Computed values

- alpha-CsHF2, neutral H vacancy defect, supercell size: 32 atoms, reference: pure elements: GGA-PBEsol formation energy E_f 3.9 eV
- Sc2O3 (space group R-3c), neutral O self-interstitial, 40-site supercell, μ_O at the O-rich limit: DFT-LDA (remark: doubtful: it includes the strain energy of another functional's geometry) formation energy E_f 0.7 eV
- InAlO3 (space group R3c), neutral Al vacancy defect, supercell size: 40 atoms, reference: pure elements: MACE-MPA-0 (machine-learned potential) formation energy E_f 10.3 eV
- Sc2CS (space group R3m), neutral C vacancy, 28-atom cell, from the pure elements: GGA-PBEsol formation energy E_f 0.6 eV
- Al4PAs3 (space group Amm2), neutral Al vacancy defect (next to 4 As), supercell size: 64 atoms, reference: pure elements: GGA-PBE (remark: doubtful: it includes the strain energy of another functional's geometry) formation energy E_f 3.8 eV
- HfZr2S6 (space group P-3m1), neutral S vacancy defect (next to 1 Hf, 3 S and 3 Zr), supercell size: 36 atoms, reference: pure elements: GGA-PBEsol (remark: doubtful) formation energy E_f 0.0 eV
- InAs, neutral In-on-As antisite defect, 32-site supercell, μ_In at the In-rich limit: r2SCAN+D4 (remark: doubtful) formation energy E_f 1.6 eV
- ε-TaN (space group P-62m), neutral Ta vacancy defect (6-fold site), 36-site supercell, μ_Ta at the Ta-rich limit: rev-vdW-DF2 (remark: doubtful: it includes the strain energy of another functional's geometry) formation energy E_f 3.9 eV
- CuBiSCl2 (space group Cmcm), neutral Bi self-interstitial, supercell size: 30 atoms, reference: pure elements: PBE+D3(BJ) formation energy E_f 3.2 eV
- WMo3Te8 (space group P-6m2), neutral Te vacancy defect (site 2 of 4), supercell size: 36 atoms, reference: pure elements: rev-vdW-DF2 formation energy E_f 2.3 eV
- W4Se5S3 (space group Cm), neutral S-on-W antisite defect (site 4 of 4), supercell size: 24 atoms, reference: pure elements: rev-vdW-DF2 (remark: doubtful: it includes the strain energy of another functional's geometry) formation energy E_f 5.0 eV
- Li4GeO4 (space group Cmcm), neutral O vacancy defect (site 2 of 2), supercell size: 36 atoms, reference: pure elements: AM05 (remark: doubtful: it includes the strain energy of another functional's geometry) formation energy E_f 4.3 eV
- MgCd2ZnS4 (space group P3m1), neutral S vacancy defect (next to 3 Cd and 1 Zn), supercell size: 32 atoms, reference: pure elements: GGA-PBEsol formation energy E_f 2.7 eV
- rutile ZnF2, neutral F vacancy defect, 24-site supercell, μ_F at the F-rich limit: r2SCAN+D3(BJ) (remark: doubtful: it includes the strain energy of another functional's geometry) formation energy E_f 6.0 eV
- Mg2GeSiN4 (space group P2_1), neutral Mg vacancy defect (site 1 of 2), supercell size: 32 atoms, reference: pure elements: PET-OMat-S (machine-learned potential) formation energy E_f 6.0 eV
- Cd4Te3Se (space group R3m), neutral Te vacancy, under -3% of biaxial strain in the (111) plane, 32-atom cell, from the pure elements: DFT-LDA (remark: doubtful) formation energy E_f 1.8 eV
- Nb2S3Se (space group P3m1), neutral Se vacancy defect, supercell size: 24 atoms, reference: pure elements: PBE+D3(BJ) formation energy E_f 2.2 eV
- GaAl2Sb3 (space group P3m1), neutral Al vacancy defect (site 1 of 2), supercell size: 24 atoms, reference: pure elements: GGA-PBEsol (remark: doubtful) formation energy E_f 2.1 eV
- Heusler Co2MnGa, neutral Ga-on-Co antisite defect, supercell size: 32 atoms, reference: pure elements: GGA-PBEsol (remark: doubtful: it includes the strain energy of another functional's geometry) formation energy E_f 0.5 eV
- Mg3ZnO4 (space group R-3m), neutral Zn vacancy defect, supercell size: 32 atoms, reference: pure elements: DFT-LDA formation energy E_f 5.7 eV
- InLiO (space group P4/mmm), neutral In vacancy, 24-atom cell, from the pure elements: DFT-LDA formation energy E_f 1.4 eV
- InGa7N8 (space group P3m1), neutral N vacancy defect (site 3 of 8), supercell size: 48 atoms, reference: pure elements: MACE-MPA-0 (machine-learned potential) formation energy E_f 3.4 eV
- Ga3AlO6 (space group R3), neutral Al vacancy, 40-atom cell, from the pure elements: GGA-PBE formation energy E_f 11.8 eV
- Ga4AlAs5 (space group R3m), neutral Ga vacancy defect (site 1 of 4), supercell size: 30 atoms, reference: pure elements: GGA-PBE formation energy E_f 3.2 eV